DFT results

We ran transition-state theory on HSE06-D3(BJ)//r2SCAN+rVV10 on HfCl4 adsorbed on a full inhibitor layer of 1,2-ethanedithiol (bound by ethanedithiol + OH* → C2H5S2* + H2O; 3.3 per nm²), less one molecule per cell, on amorphous HfO2 with 6.7 OH per nm² (1.19 nm² cell) (remark: not checked against measurements; one patch of a glass that a learned potential made; with estimated vibrations) and found that its Arrhenius activation energy E$_a$,des for desorption of the intact molecule, T = 250 °C is 1.56 eV, its base-10 logarithm of the rate constant for desorption of the intact molecule in s⁻¹ at 150 °C is -0.9, its base-10 logarithm of the rate constant for desorption of the intact molecule in s⁻¹ at 250 °C is 2.6 and its base-10 logarithm of the rate constant for desorption of the intact molecule in s⁻¹ at 350 °C is 5.0. When the reaction [C2H5S]* + Mo(CO)6 → [C2H5S]Mo(CO)5* + CO at a full inhibitor layer of ethanethiol (bound by EtSH → C2H5S* + ½ H2; 5.0 per nm²) on clean (100)-oriented TiN surface (1.78 nm² periodic slab, gas held at 10 Pa) is calculated with transition-state theory on optB88-vdW//r2SCAN+rVV10 (remark: not checked against measurements; an unconfirmed saddle; other bonds change too; with estimated vibrations), the log10 of the reverse rate constant in s⁻¹ at 250 °C is 7.3 and the log10 of the reaction probability at 250 °C is -16.1. We ran r2SCAN+rVV10 on the reaction O-H* + AlHMe2 → O-AlHMe* + CH4 (AlHMe2 = hydridodimethylaluminium) at a full inhibitor layer of (dimethylamino)trimethylsilane (bound by SiMe3(NMe2) + H* → SiC3H9* + C2H7N; 0.7 per nm²) on amorphous SiO$_2$ with a methylated surface, used as a model of SiOCH, having 2.8 Si-CH$_3$ and 1.4 OH per square nanometer (supercell area of 1.45 nm²) (remark: not checked against measurements; one patch of a glass that a learned potential made; the slab may have a lower form) and found that its transition-state energy relative to the separated reactants is 0.55 eV, its activation barrier from the adsorbed state is 1.44 eV, its transition-state destabilization by the inhibitor (positive if raised), inhibited minus uninhibited surface at their respective best sites is 1.16 eV, its energy of the adsorbed products relative to the separated reactants is -1.58 eV and its reaction energy from the separated reactants to the separated products is -1.24 eV.